The band of the C-C stretch of CH bonded to two C and Ru (mixed with the bend of CH bonded to two C and Ru; the higher in wavenumber of 2 such; 2 modes per cell) at the reacting site after the step RuCp2 → Ru(C5H5)* + C5H5* on clean Mo(110) (computational cell 1.1 nm² in area) was studied in DFT (PBEsol) (remark: the product may have lower forms), where its mean internuclear distance r of the bonds taking part in the stretch equals 1.427 Å.
Within DFT (PBEsol), the band of the symmetric C-H stretch of CH3 bonded to O (2 modes per cell) at the reacting site after the step N-H* + SiPh(OMe)3 → N-SiPh(OMe)2* + MeOH on (0001) face of beta-Si$_{3}$N$_{4}$ carrying 6.0 NH$_{2}$ sites and 6.0 NH sites per nm² (computational cell 1.5 nm² in area) (remark: the product may have lower forms) is found to have a mean internuclear distance r of the bonds taking part in the stretch of 1.106 Å.
Within DFT (PBEsol), the band of the antisymmetric Hf-O stretch of OH bonded to Hf (one mode per cell) at the reacting site before the step Hf-O-H* + Zr(NMe2)4 → Hf-O-Zr(NMe2)3* + HNMe2 (earlier: HfCl4 binds at O-H and loses Cl as HCl, then H2O replaces the grafted group's Cl with OH, releasing HCl (three times)) on α-cristobalite SiO2(101) with 4.9 single silanols per nm² (1.6 nm² cell) is found to have a mean internuclear distance r of the bonds taking part in the stretch of 2.040 Å.
The band of the symmetric W-F stretch of F bonded to Ru and W (one mode per cell) at the reacting site after the step WF6 → WF5* + F* on Ru(0001), with a quarter layer of O in hcp hollows (2×2) (1.0 nm² cell) was studied in rev-vdW-DF2 (remark: the product may have lower forms), where its mean internuclear distance r of the bonds taking part in the stretch equals 1.973 Å.